Ba2Pt3CuGe4 (space group C222), Co substituting for Pt (4-fold site), 1 in 9 by HSE06 => DOS within ~0.4 eV of E$_{F}$ 0.406 states/eV per atom
RhPt$_{2}$Al$_{3}$ (space group P4/mmm, No. 123), (110) surface plane, slab thickness = 10.3 Å by r2SCAN => average nearest-neighbor distance 2.567 Å, separation of the film's two opposite outermost atomic planes 8.468 Å, shortest interatomic distance d$_{min}$ 2.491 Å
Ta$_{2}$Rh$_{2}$In, (001)-oriented film, ca. 8 Å thick, in the ordered crystal's own setting, outermost Ta sites occupied by V by r2SCAN => calculated bandgap 0.00 eV
Mn$_{2}$Ga$_{3}$ (space group P4/m, No. 83), Pb at the Ga position (next to 8 Ga and 4 Mn), on 1 of 18 sublattice sites by LDA (remark: doubtful: it includes the strain energy of another functional's geometry) => energy of substitution 3.40 eV
Sc3Mn2PdGe3 (space group Amm2) by vdW-DF2 (remark: not the ground state) => DOS within ~0.2 eV of E$_{F}$ 0.702 states/eV per atom, spin polarisation near the Fermi level -28.36 %, largest atomic spin magnetic moment 1.910 μB
GdCoSi$_{3}$ (space group I4mm, No. 107), (100) surface plane, slab thickness = 6.0 Å by r2SCAN => DOS within ~0.2 eV of E$_{F}$ 0.429 states/eV per atom, spin polarisation near the Fermi level -3.30 %, largest atomic spin magnetic moment 7.094 μB
Ge3Si (space group P3m1), Bi substituting for Si (site 1 of 4), 1 in 12 by r2SCAN (remark: doubtful) => total spin magnetic moment of the cell 0.250 μB, largest atomic spin magnetic moment 0.026 μB
Sn$_{2}$Ge$_{2}$S$_{3}$Se$_{5}$ (space group P3m1, No. 156), neutral Sn-on-Ge antisite (next to 6 Se), 36 atoms per supercell, pure elements as reference by LDA => formation enthalpy -0.47 eV
NbSnS$_{2}$Se$_{2}$ (space group P-3m1, No. 164), neutral interstitial S, calculated in a cell of 24 atoms by HSE12s => DOS within ~0.4 eV of E$_{F}$ 0.170 states/eV per atom
Cu$_{6}$BiPS$_{8}$ (space group F-43m, No. 216) by r2SCAN => enthalpy of formation -0.27 eV/atom
Zr4Zn2ON (space group Amm2) by PBEsol => DOS within ~0.4 eV of E$_{F}$ 0.495 states/eV per atom, shear modulus (VRH average) 83.57 GPa, E$_{VRH}$ 212.2 GPa, maximum zone-centre vibrational frequency of the computational cell 557.8 1/cm, mixing energy relative to Zr$_{2}$ZnO and Zr$_{2}$ZnN in the Cmcm structure -1.603 meV per atom, ν$_{VRH}$ 0.269
AgCu$_{2}$PS$_{4}$ (space group Pmn2$_{1}$, No. 31) by LDA => calculated largest energy gap near the Fermi level 1.292 eV, calculated energy gap between occupied and unoccupied states 1.292 eV